Q: What does PBEsol+U give for MgZnSe2 (P3m1) (P3m1 order with 12% unlike pairs) (remark: doubtful: it includes the strain energy of another functional's geometry)?
A: The E$_{rel}$ (reference: P3m1 ordering, 38% unlike pairs) is -3.768 meV atom⁻¹.